We ran r2SCAN+rVV10 on HgSnF6 (R-3) and found that its volumetric mass density is 6.19 g/cm3, its signed distance to the hull of all other phases (positive above) is -23 meV per atom and its cohesive energy of the solid is 3.48 eV per atom.

In the lab, Cu2ZnGeS4 (Pmn21) shows a density of 4.35 g/cm³ (orthorhombic). We ran r2SCAN+rVV10 on wurtzite-stannite Cu2ZnGeS4 (Pmn21) and found that its volumetric mass density is 4.46 g/cm3, its signed distance to the hull of all other phases (positive above) is 6 meV per atom and its cohesive energy of the solid is 3.85 eV per atom.